Simulation summary

| Compound | Space group | System | Theory | Remark | Result |
|---|---|---|---|---|---|
| In2AsSb2P5 | I-4m2 | - | HSE06 hybrid DFT | - | computed band gap 0.00 eV |
| Cu2ZnSiS2Se2 | Fmm2 | - | HSE06 hybrid DFT | - | longest distance from Zn to its first shell of neighbours 2.463 Å |
| Nb2MoWS6Se2 | P1 | biaxially strained by -3% in the (001) plane | r2SCAN+D3(BJ) | doubtful: the cells may differ in a second way, such as a distortion that only some of them made, so their differences needn't come from the stated change | density of states within about 0.4 eV of the Fermi level 0.449 states/eV per atom; energy relative to the unstrained cell 17.51 meV/atom |
| Zr3NbAl2C2 | P-6m2 | - | DFT (PBEsol) | - | density of states within about 0.4 eV of the Fermi level 0.422 states/eV per atom; energy relative to the P3m1 order 2.454 meV/atom |
| Sn3Ge7Si2 | Cm | biaxially strained by -2% in the (010) plane | PET-OMat-S (machine-learned potential) | - | energy relative to the unstrained cell 7.525 meV/atom; mean in-plane stress, positive in tension -2.326 GPa |
| PtPd2Tl | P4/mmm | - | optB88-vdW | - | volume 17.3 Å³ per atom |
| Cu2HgGeSe3Te | Ama2 | - | PET-MAD-S 1.6 (machine-learned potential) | - | shear modulus (Hill average) 21.35 GPa; Young's modulus (Hill average) 56.83 GPa; highest zone-centre vibration of the computed cell 246.7 cm⁻¹; energy relative to the Cm order 6.220 meV/atom; Poisson's ratio (Hill average) 0.331; longitudinal speed of sound in a polycrystal 3.619 km/s |
| InSCl | R3m | - | r2SCAN+D3(BJ) | - | elastic constant C33 29.29 GPa; elastic constant C44 4.80 GPa; Poisson's ratio (Hill average) 0.325 |